First-principles data

Task: estimate the ωB97M-V//r2SCAN+rVV10 result for the reaction SiCl2(g) + H* → SiHCl2* (insertion in a surface bond) at a surface Si atom on H-covered Si(001)-2×1, strained by −1.5% in its plane (in-plane supercell area 2.29 nm²) (remark: not checked against measurements).
Answer: ΔE‡ (from the adsorbed state) 0.77 eV, apparent activation energy (TS relative to the separated reactants) 0.27 eV, activation energy for the back reaction 2.08 eV and energetic span δE, max(Ej − Ei) with state j after state i 0.77 eV

Q: What does RPBE//r2SCAN+rVV10 give for the etch step (*NH)(*O)2SiF + HF(g) + H2O(g) → (*O)2SiF2···*NH2 + H2O(g) (HF adding across the Si-N back bond, with H2O as the proton's relay; NH in place of one of the site's O neighbours) on OH-terminated α-cristobalite SiO2(101) (4.9 single silanols/nm²) (1.63 nm² slab cell) (remark: r2SCAN+rVV10 missed its lab check on barriers)?
A: The barrier height measured from the adsorbed state is 1.22 eV, the energy of the transition state relative to the isolated reactants is 0.70 eV and the reverse barrier height referenced to the adsorbed products is 0.80 eV.